Calculated properties

- BaPbTi2O6 in I4mm, #107, biaxial ε_∥ = +1.6%, (001) plane: DFT (PBEsol) volume 13 Å³ per atom
- NbWAl in P-6m2, #187: WC density of states at the Fermi level 0.664 states/eV per atom, mean Fermi velocity 4.586 10⁵ m/s